[SbF4(OH)]²⁻ dianion in the aqueous phase, spin singlet, distorted square-pyramidal coordination / B3LYP-D4/C-PCM with no outer waters / shortest Sb–F bond length: 2.142 Å / longest Sb–F bond: 2.182 Å / Sb–OH distance: 2.040 Å